{"formula": "SiSe₂", "sg": "P2₁/c, monoclinic", "case": "Cr substitutional on Si (site 1 of 2), 1 in 8", "xc": "r2SCAN+D3(BJ)", "lattice constant a [Å]": 6.354, "lattice constant b [Å]": 16.74, "lattice constant c [Å]": 6.207, "mean distance from the doped site to its 4 nearest neighbours [Å]": 2.323, "change in volume per atom [%]": -0.557}
{"formula": "TaNb₂W₆Al₃", "sg": "Immm, orthorhombic", "xc": "DFT-PBEsol", "formation energy [eV/atom]": 0.14}
{"formula": "BaAg₂TiF₈", "sg": "P2/m, monoclinic", "case": "vanadium substitutional on Ti, 1 in 4", "xc": "WC", "net spin moment of the cell [μB]": 1, "largest spin moment on one atom [μB]": 0.950}
{"formula": "Nb₂Fe(1 0 0) surface", "sg": "I4/mmm, tetragonal", "case": "4.7 Å film", "xc": "PET-OMat-S (machine-learned potential)", "surface energy [J/m2]": 2.45}